Calculated properties

ErHgIn2 (Cmcm) by r²SCAN+rVV10 → particle elongation (Gibbs–Wulff construction) 1.05, Wulff shape flatness 1.07, proportion of the equilibrium particle surface occupied by the dominant facet type 24 %, area-weighted mean surface energy from the Wulff construction 0.96 J m⁻², formation energy E_f of 5 nm NPs -0.276 eV/atom, equilibrium crystal shape (ECS) sphericity Ψ 0.96
CdZr2 (I4/mmm) by DFT-r2SCAN → particle elongation (Gibbs–Wulff construction) 1, Wulff shape flatness 1.13, proportion of the equilibrium particle surface occupied by the dominant facet type 37.6 %, area-weighted mean surface energy from the Wulff construction 1.56 J m⁻², formation energy E_f of 5 nm NPs 0.143 eV/atom, equilibrium crystal shape (ECS) sphericity Ψ 0.96
Ti2Na2As2O (I4/mmm) by DFT-r2SCAN → particle elongation (Gibbs–Wulff construction) 1, Wulff shape flatness 3, proportion of the equilibrium particle surface occupied by the dominant facet type 60 %, area-weighted mean surface energy from the Wulff construction 0.544 J m⁻², formation energy E_f of 5 nm NPs -1.341 eV/atom, equilibrium crystal shape (ECS) sphericity Ψ 0.76
Al3VHf2 (R-3m) by DFT-r2SCAN → particle elongation (Gibbs–Wulff construction) 1.11, Wulff shape flatness 1, area-weighted mean surface energy from the Wulff construction 2.09 J m⁻², formation energy E_f of 5 nm NPs -0.209 eV/atom, equilibrium crystal shape (ECS) sphericity Ψ 0.97
NiLa4O8 (Cmmm) by r²SCAN+U → particle elongation (Gibbs–Wulff construction) 1.06, Wulff shape flatness 1.041, proportion of the equilibrium particle surface occupied by the dominant facet type 35 %, area-weighted mean surface energy from the Wulff construction 0.91 J m⁻², formation energy E_f of 5 nm NPs -2.969 eV/atom, equilibrium crystal shape (ECS) sphericity Ψ 0.93
AlNi4Fe3 (I4/mmm) by DFT-r2SCAN → particle elongation (Gibbs–Wulff construction) 1, Wulff shape flatness 1.01, area-weighted mean surface energy from the Wulff construction 2.20 J m⁻², formation energy E_f of 5 nm NPs -0.010 eV/atom, equilibrium crystal shape (ECS) sphericity Ψ 0.94
TiMgN2 (R-3m) by DFT-r2SCAN → particle elongation (Gibbs–Wulff construction) 1.01, Wulff shape flatness 1, proportion of the equilibrium particle surface occupied by the dominant facet type 100 %, area-weighted mean surface energy from the Wulff construction 1.21 J m⁻², equilibrium crystal shape (ECS) sphericity Ψ 0.81
Li2RuO3 (lithium ruthenate) (C2/m) by DFT-r2SCAN → particle elongation (Gibbs–Wulff construction) 1.03, proportion of the equilibrium particle surface occupied by the dominant facet type 34.3 %, equilibrium crystal shape (ECS) sphericity Ψ 0.89
Bi3CuZr5 (P6_3/mcm) by r²SCAN+rVV10 → particle elongation (Gibbs–Wulff construction) 1.16, Wulff shape flatness 1, proportion of the equilibrium particle surface occupied by the dominant facet type 55 %, area-weighted mean surface energy from the Wulff construction 1.385 J m⁻², formation energy E_f of 5 nm NPs -0.272 eV/atom, equilibrium crystal shape (ECS) sphericity Ψ 0.93
Mn2Ba3S6 (I4/mmm) by DFT-r2SCAN → particle elongation (Gibbs–Wulff construction) 1, Wulff shape flatness 1.27, proportion of the equilibrium particle surface occupied by the dominant facet type 33 %, area-weighted mean surface energy from the Wulff construction 0.407 J m⁻², formation energy E_f of 5 nm NPs -1.665 eV/atom, equilibrium crystal shape (ECS) sphericity Ψ 0.92
RuMg3Sc2 (P4/mmm) by r²SCAN+rVV10 → particle elongation (Gibbs–Wulff construction) 1, Wulff shape flatness 1.442, proportion of the equilibrium particle surface occupied by the dominant facet type 30 %, area-weighted mean surface energy from the Wulff construction 1.24 J m⁻², formation energy E_f of 5 nm NPs -0.072 eV/atom, equilibrium crystal shape (ECS) sphericity Ψ 0.93
Sc3Te (Cmcm) by r²SCAN+rVV10 → particle elongation (Gibbs–Wulff construction) 1.03, Wulff shape flatness 1.07, proportion of the equilibrium particle surface occupied by the dominant facet type 36 %, area-weighted mean surface energy from the Wulff construction 1.14 J m⁻², formation energy E_f of 5 nm NPs -0.479 eV/atom, equilibrium crystal shape (ECS) sphericity Ψ 0.95
Hf3Na2Te6 (C2/m) by r²SCAN+rVV10 → particle elongation (Gibbs–Wulff construction) 1.08, Wulff shape flatness 1.21, proportion of the equilibrium particle surface occupied by the dominant facet type 24 %, area-weighted mean surface energy from the Wulff construction 0.442 J m⁻², formation energy E_f of 5 nm NPs -0.897 eV/atom, equilibrium crystal shape (ECS) sphericity Ψ 0.90
Y2Ge2O7 (P21/c) by DFT-r2SCAN → particle elongation (Gibbs–Wulff construction) 1.08, Wulff shape flatness 1.234, proportion of the equilibrium particle surface occupied by the dominant facet type 26 %, area-weighted mean surface energy from the Wulff construction 1.11 J m⁻², formation energy E_f of 5 nm NPs -2.666 eV/atom, equilibrium crystal shape (ECS) sphericity Ψ 0.92
Nb2Te2S (P21/m) by r²SCAN+rVV10 → particle elongation (Gibbs–Wulff construction) 1.02, Wulff shape flatness 2.03, proportion of the equilibrium particle surface occupied by the dominant facet type 49 %, area-weighted mean surface energy from the Wulff construction 0.574 J m⁻², formation energy E_f of 5 nm NPs -0.677 eV/atom, equilibrium crystal shape (ECS) sphericity Ψ 0.80
Cu8Mn (I4/mmm) by DFT-r2SCAN → particle elongation (Gibbs–Wulff construction) 1, Wulff shape flatness 1.01, area-weighted mean surface energy from the Wulff construction 1.605 J m⁻², formation energy E_f of 5 nm NPs 0.152 eV/atom, equilibrium crystal shape (ECS) sphericity Ψ 0.94
Sc4TeSe3 (Pmmm) by DFT-r2SCAN → particle elongation (Gibbs–Wulff construction) 1.24, Wulff shape flatness 1.129, proportion of the equilibrium particle surface occupied by the dominant facet type 46 %, area-weighted mean surface energy from the Wulff construction 0.42 J m⁻², formation energy E_f of 5 nm NPs -1.558 eV/atom, equilibrium crystal shape (ECS) sphericity Ψ 0.82
ZrMnP (Pnma) by DFT-r2SCAN → particle elongation (Gibbs–Wulff construction) 1.03, Wulff shape flatness 1.02, proportion of the equilibrium particle surface occupied by the dominant facet type 32 %, area-weighted mean surface energy from the Wulff construction 1.828 J m⁻², formation energy E_f of 5 nm NPs -0.882 eV/atom, equilibrium crystal shape (ECS) sphericity Ψ 0.95
Al5Mn2Sc (I4/mmm) by DFT-r2SCAN → particle elongation (Gibbs–Wulff construction) 1, Wulff shape flatness 1.04, area-weighted mean surface energy from the Wulff construction 1.56 J m⁻², formation energy E_f of 5 nm NPs -0.195 eV/atom
BiLa2Te (I4_1/amd) by r²SCAN+rVV10 → particle elongation (Gibbs–Wulff construction) 1, Wulff shape flatness 1.007, area-weighted mean surface energy from the Wulff construction 0.62 J m⁻², formation energy E_f of 5 nm NPs -1.397 eV/atom
MnSiO3 (C2/c) by r²SCAN+U → particle elongation (Gibbs–Wulff construction) 1.259
HgY4S2 (Cmcm) by DFT-r2SCAN → particle elongation (Gibbs–Wulff construction) 1.09, Wulff shape flatness 1.02, proportion of the equilibrium particle surface occupied by the dominant facet type 51 %, area-weighted mean surface energy from the Wulff construction 0.983 J m⁻², formation energy E_f of 5 nm NPs -1.322 eV/atom, equilibrium crystal shape (ECS) sphericity Ψ 0.90
B2 TiCo (Pm-3m) by DFT-r2SCAN → particle elongation (Gibbs–Wulff construction) 1, Wulff shape flatness 1, area-weighted mean surface energy from the Wulff construction 2.34 J m⁻², formation energy E_f of 5 nm NPs -0.155 eV/atom, equilibrium crystal shape (ECS) sphericity Ψ 0.93
GeSi3 (P-4m2) by r²SCAN+rVV10 → particle elongation (Gibbs–Wulff construction) 1, Wulff shape flatness 1, area-weighted mean surface energy from the Wulff construction 1.54 J m⁻², formation energy E_f of 5 nm NPs 0.255 eV/atom, equilibrium crystal shape (ECS) sphericity Ψ 0.96, {001} Wulff area fraction 0.0 %